Calculated properties

[optB88-vdW//r2SCAN+rVV10] amorphous HfO2 with 6.7 OH/nm², reaction HfCl4 → HfCl3* + Cl* at a full inhibitor layer of benzotriazole (bound by benzotriazole + OH* → C6H4N3* + H2O; 4.2 per nm²), less one molecule per cell,, 1.19 nm² surface unit cell (remark: not checked against measurements; one patch of a glass that a learned potential made; other bonds change too): ΔE, separated reactants → adsorbed products = -1.26 eV
[HSE06-D3(BJ)//r2SCAN+rVV10] SiOCH, modeled as methylated amorphous SiO2 with 2.8 Si-CH3 and 1.4 OH per nm², reaction O-H* + CoCp(CO)2 → O-Co(CO)2* + CpH (CoCp(CO)2 = dicarbonyl(cyclopentadienyl)cobalt) at a full inhibitor layer of acetic acid (bound by AcOH + OH* → C2H3O2* + H2O; 0.7 per nm²), 1.45 nm² surface unit cell (remark: not checked against measurements; one patch of a glass that a learned potential made; the slab may have a lower form): ETS − E(separated reactants) = 2.06 eV, energy barrier with respect to the adsorbed state = 2.83 eV, ΔETS = ETS(with inhibitor) − ETS(without inhibitor), best site on each surface = 1.01 eV, ΔE, separated reactants → adsorbed products = 1.28 eV, ΔEr for non-interacting reactants going to non-interacting products = 1.95 eV
[optB88-vdW//r2SCAN+rVV10] clean TiN(100), reaction TiBr4 → TiBr3* + Br*, 1.16 nm² surface unit cell (remark: r2SCAN+rVV10 missed its lab check on barriers): energy barrier with respect to the adsorbed state = 0.96 eV, ETS − E(separated reactants) = -2.99 eV
[optB88-vdW//r2SCAN+rVV10] bare Cu(111), bis(ethylcyclopentadienyl)ruthenium adsorbed on a full inhibitor layer of 1,3-diisopropylimidazol-2-ylidene (bound by IiPr → IiPr*; 1.3 per nm²), 1.48 nm² cell (remark: not checked against measurements): adsorption energy for molecular (undissociated) adsorption, negative if favorable = -0.99 eV
[r2SCAN+rVV10] bare W(110) surface, tetrakis(dimethylamido)molybdenum adsorbed on a full inhibitor layer of aniline (bound by aniline → C6H6N* + ½ H2; 2.7 per nm²), less one molecule per cell,, 1.48 nm² surface unit cell (remark: not checked against measurements; its electronic state is in doubt): adsorption energy for molecular (undissociated) adsorption, negative if favorable = -0.94 eV
[rev-vdW-DF2//r2SCAN+rVV10] bare Ru(0001) surface, tricarbonyl(trimethylenemethane)ruthenium adsorbed on a full inhibitor layer of acetone (bound by acetone → C3H5O* + ½ H2; 4.4 per nm²), 1.57 nm² surface unit cell (remark: not checked against measurements; it binds more strongly between the inhibitors): adsorption energy for molecular (undissociated) adsorption, negative if favorable = -0.61 eV